r2SCAN run on zinc oxide, zinc-site palladium, q = +1, 3 unpaired spins finished: minimum principal value of the onsite force-constant tensor Φii of the palladium atom = 10.3 eV/Å², intermediate principal value of the onsite force-constant tensor Φii of the palladium atom = 11.8 eV/Å², maximum principal value of the onsite force-constant tensor Φii of the palladium atom = 11.8 eV/Å²